Computed values

K2InBiI6 [R3] | MACE-MPA-0 (machine-learned potential) | bulk modulus: 13 GPa
Hf3Si4C2Ge5 [R3m] | r2SCAN (remark: doubtful: the result may have an error that comes from the set-up or the analysis) | mean distance from the Hf site to its first shell of neighbours: 2.455 Å
PdSnSe4 [C2/m], C2/m before relaxation | rVV10 | volume: 24 Å³/atom
ordered Zr0.5Ti0.5O2 [P-42_1m], +1% [001] uniaxial strain | PET-OMat-S (machine-learned potential) | energy relative to the unstrained cell: 1.242 meV/atom | uniaxial stress, positive in tension: 3.382 GPa
VSn [P6/mmm] | r2SCAN-L | density of states within about 0.2 eV of the Fermi level: 0.811 states/eV per atom
HgGe3C2 [P3m1] | PET-MAD-S 1.6 (machine-learned potential) (remark: without LO-TO splitting) | highest zone-center phonon: 671 cm-1
Sr2HfTiO6 [P4/mmm], at a pressure of 10 GPa | MACE-MPA-0 (machine-learned potential) | volume: 13 Å³/atom
Hf5Al3 [I4/mcm] | GAM | formation energy: -0.3 eV/atom
Cd2SnGeAs4 [Aem2] | TM | calculated band gap: 0.0 eV
niobium gallium carbide MAX phase [P6_3/mmc], +1% [0001] uniaxial strain | HSE06 | volume: 14 Å³/atom
Ca2MgAg4Zn3 [P-4m2] | r2SCAN | formation energy: -0.2 eV/atom
Co5PtCu [I4mm], applied [110]–[001] shear of +2.25% | PBEsol | mean distance to the nearest neighbour: 2.432 Å | shortest distance from Pt to its first shell of neighbours: 2.575 Å | longest distance from Pt to its first shell of neighbours: 2.684 Å
Ba3Mg6Pt3Ag2Au [Fmm2], under biaxial strain of +3% in the (010) plane | PET-OMAD-S (machine-learned potential) | energy relative to the unstrained cell: 10.35 meV/atom | mean in-plane stress, positive in tension: 2.325 GPa
C20H16Br4FeS8Se8 [P-1] | r2SCAN+D3(BJ) | density of states within about 0.4 eV of the Fermi level: 0.111 states/eV per atom | spin polarisation near the Fermi level: -38.21 % | largest spin moment on one atom: 3.804 μB
Ga4NP2Sb [Pm] | PBEsol | volume: 20 Å³/atom
Mn2FePtPd2 [P4mm] | r2SCAN (remark: not the ground state) | magnetic moment: 2.1 μB/atom